DFT results

[DFT-PBEsol] Au5Sb3 in Pmm2, orthorhombic, P substituting for Sb (P_Sb) (site 1 of 3), 1 out of 12: substitution energy E_sub = -0.01 eV